When PdGe₂ [Pnnm] is calculated with DFT-r2SCAN, the mean energy for a set of vacant lattice sites is 1.50 eV. When Zn₃Au₁₂Mn [P6̄m2] is calculated with DFT-r2SCAN, the mean energy for a set of vacant lattice sites is 0.29 eV. We ran DFT-r2SCAN on Be₃Co [I4/mmm] and found that its mean energy for a set of vacant lattice sites is 1.64 eV. We ran DFT-r2SCAN on Pb₃Gd [Pm3̄m] and found that its mean energy for a set of vacant lattice sites is 0.27 eV. When AgNiLu₂ [P4/mmm] is calculated with DFT-r2SCAN, the mean energy for a set of vacant lattice sites is 1.11 eV. When PtFe₃Sb₈ [P2/m] is calculated with DFT-r2SCAN, the mean energy for a set of vacant lattice sites is 1.95 eV. We ran DFT-r2SCAN on NiFeSi [Pnma] and found that its mean energy for a set of vacant lattice sites is 1.45 eV. We ran DFT-r2SCAN on SnPtNd [Pnma] and found that its mean energy for a set of vacant lattice sites is 1.73 eV. We ran DFT-r2SCAN on Zr2W3Si4 [Pnma] and found that its mean energy for a set of vacant lattice sites is 1.11 eV. We ran DFT-r2SCAN on GaFe₃Ge₂ [P6/mmm] and found that its mean energy for a set of vacant lattice sites is 1.84 eV. We ran DFT-r2SCAN on Al₆Co₅Li [Cmmm] and found that its mean energy for a set of vacant lattice sites is 1.08 eV. When GaCo₄Y₄ [C2/m] is calculated with DFT-r2SCAN, the mean energy for a set of vacant lattice sites is 1.75 eV. We ran DFT-r2SCAN on CoSc₅ [C2/m] and found that its mean energy for a set of vacant lattice sites is 1.70 eV. We ran DFT-PBEsol on La4Au [C2/m] and found that its mean energy for a set of vacant lattice sites is 0.89 eV. When Cu₈PdSc₃ [P3m1] is calculated with DFT-r2SCAN, the mean energy for a set of vacant lattice sites is 1.17 eV. When AlPt₄Mg₃ [P4/mmm] is calculated with DFT-r2SCAN, the mean energy for a set of vacant lattice sites is 0.98 eV. We ran DFT-r2SCAN on Hf2Co2Ga [Immm] and found that its mean energy for a set of vacant lattice sites is 2.09 eV. When AuMg₂ [Pnma] is calculated with DFT-r2SCAN, the mean energy for a set of vacant lattice sites is 0.85 eV. We ran DFT-r2SCAN on FeAlSi [I4mm] and found that its mean energy for a set of vacant lattice sites is 0.61 eV. We ran DFT-r2SCAN on Na2LaGe4 [Immm] and found that its mean energy for a set of vacant lattice sites is 0.28 eV. When L12 Ni₃Ge is calculated with DFT-r2SCAN, the mean energy for a set of vacant lattice sites is 1.36 eV. When W5Si3-type V₅Si₃ is calculated with DFT-PBEsol, the mean energy for a set of vacant lattice sites is 2.45 eV. When Al₃OsEr₂ [P6₃/mmc] is calculated with DFT-r2SCAN, the mean energy for a set of vacant lattice sites is 2.21 eV. We ran DFT-r2SCAN on Be₂MnSi [I4̄m2] and found that its mean energy for a set of vacant lattice sites is 1.84 eV. We ran DFT-r2SCAN on Sm2W3Si4 [P21/c] and found that its mean energy for a set of vacant lattice sites is 1.95 eV. When Zr2RuGa3 [P63/mmc] is calculated with DFT-r2SCAN, the mean energy for a set of vacant lattice sites is 1.63 eV. When Co₆FeMn₅ [Cmmm] is calculated with DFT-r2SCAN, the mean energy for a set of vacant lattice sites is 2.28 eV. When GaCoDy [Pnma] is calculated with DFT-r2SCAN, the mean energy for a set of vacant lattice sites is 1.78 eV. When Co₅Fe₂Si [Pbam] is calculated with DFT-r2SCAN, the mean energy for a set of vacant lattice sites is 1.49 eV. We ran DFT-r2SCAN on PtCaSi₃ [I4mm] and found that its mean energy for a set of vacant lattice sites is 1.40 eV. We ran DFT-r2SCAN on MgCoNi [Amm2] and found that its mean energy for a set of vacant lattice sites is 1.56 eV. We ran DFT-r2SCAN on MoSi [P2₁3] and found that its mean energy for a set of vacant lattice sites is 2.26 eV.